crystal  symmetry  case  method  remark  result
HfSSe  No. 156  -  LDA  -  volume 21.9 Å³ per atom
NiSn  No. 194  lattice fixed to that of IrSn  BEEF-vdW  doubtful  mean Fermi velocity 5.282 10⁵ m/s
Ba2H3Cl  No. 164  -  LAK  doubtful  hole mass (harmonic mean over directions) 0.484 m_e
Ca2TeH2  No. 139  -  r2SCAN  -  lattice constant a 3.961 Å; lattice constant c 12.13 Å; density 3.662 g/cm³; mean distance to the nearest neighbour 2.527 Å